Computed values

compound; symmetry; system; method; remark; result
CaMgSn₂O₆; R3, #146; -; LDA; doubtful: it includes the strain energy of another functional's geometry; E_form -2.52 eV atom⁻¹
Mg₁₀Zn₂Sc; P1̄, #2; far pair; PET-OMAD-S (machine-learned potential); -; pairwise interaction energy ΔE_int (positive = repulsive) -0.061 eV